DFT results

Mg4CaZnCl12, sheet | MACE-MPA-0 (machine-learned potential) | enthalpy of mixing from the two-dimensional end members Mg<sub>2</sub>CaCl<sub>6</sub> and Mg<sub>2</sub>ZnCl<sub>6</sub> of the same structure type: 3.815 meV per atom